First-principles data

crystal	space group	theory	G-modulus [GPa]	modulus of elasticity [GPa]	Poisson's ratio	ρ [g/cc]	bulk modulus under hydrostatic loading [GPa]	AU	lab value
rhombohedral CaTiSb(PO4)3	R3c	DFT (r2SCAN)	32.5	86.3	0.33	3.35	83.8	1.1	-
tetragonal Ni5GaS	P4/mmm	DFT (r2SCAN)	73.9	197	0.33	8.29	194	0.20	-
full-Heusler Ni2HfSn	-	DFT (r2SCAN)	56.4	152	0.35	11.4	170	1.3	density = 11.35 g/cm³ (AlCu2Mn type, powder, X-ray density)
orthorhombic AuSnSb2	Cmmm	r2SCAN+rVV10	24.7	66.5	0.34	9.14	71.2	5.0	-
triclinic Ag2Cr2O7	P-1	DFT (r2SCAN)	14.3	38.7	0.35	4.91	36.6	2.8	density = 4.77 g/cm³ (triclinic)
orthorhombic Zn2PtO4	Imma	DFT (r2SCAN)	56.8	153	0.35	8.28	168	0.47	-
orthorhombic Cs4RbBr5	Immm	r2SCAN+rVV10	5.8	15.4	0.32	3.69	14.0	5.8	-
trigonal NiGeTeO6	P-31c	r2SCAN+U	82.5	211	0.28	6.19	150	0.48	-
monoclinic Ir2Al8Si	C2/m	DFT (r2SCAN)	83.5	209	0.25	6.20	137	0.20	-
monoclinic Pt8Al2Sb	C2/m	DFT (r2SCAN)	42.4	118	0.39	16.7	172	2.7	-
monoclinic C34H28CaN2O8P2	C2	r2SCAN+rVV10	6.2	16.3	0.32	1.52	13.9	5.3	-
ZrTi5Zn6	Immm	DFT (r2SCAN)	51.8	134	0.30	6.33	111	3.7	-